Computed values

Compound & Symmetry & System & Functional & Result \\
\hline
Y$_4$Te$_4$I & I4/m, #87 & face: (0 0 1) & r²SCAN & proportion of the equilibrium crystal habit covered by {001} faces 32 % \\
V$_{10}$BaO$_{15}$ & Cmce, #64 & - & r2SCAN+U & shear elastic modulus 91 GPa; Young's modulus 233 GPa \\